First-principles data

When rhombohedral graphite (C) is calculated with DFT (PBEsol), the calculated HOMO-LUMO energy gap ΔEHL is 0.000 eV.
We ran DFT (PBEsol) on a neutral Hf vacancy in HfTiO4 (Pc) (24-atom cell) and found that its calculated HOMO-LUMO energy gap ΔEHL is 0.033 eV.
When Ga_{Cd} (3-fold site) in Cd2AsBr (R3m, rhombohedral) (1-in-14 replacement) is calculated with PBE+D4, the calculated HOMO-LUMO energy gap ΔEHL is 0.000 eV.
We ran PBE+D3(BJ) on HfZrS2Se2 (P-3m1, trigonal) and found that its calculated HOMO-LUMO energy gap ΔEHL is 0.091 eV.